First-principles data

Al5PAs4 [Imm2] by PET-MAD-S 1.6 (machine-learned potential) → modulus of rigidity (Hill average) 41.34 GPa, VRH-averaged elastic modulus E 103.6 GPa, Poisson's ratio from the Hill-averaged bulk and shear moduli 0.253, calculated Vickers hardness (empirical relation) 6.242 GPa, longitudinal sound velocity vl (polycrystalline) 6.024 km s⁻¹, transverse wave speed cT in a polycrystalline solid 3.463 km s⁻¹
Ti5VPb2O [Cm, monoclinic] by SevenNet-0 (machine-learned potential) → modulus of rigidity (Hill average) 31.51 GPa, VRH-averaged elastic modulus E 85.77 GPa, maximum phonon frequency at Γ (simulation cell) 382.1 cm^-1, Poisson's ratio from the Hill-averaged bulk and shear moduli 0.361, longitudinal sound velocity vl (polycrystalline) 4.251 km s⁻¹, transverse wave speed cT in a polycrystalline solid 1.982 km s⁻¹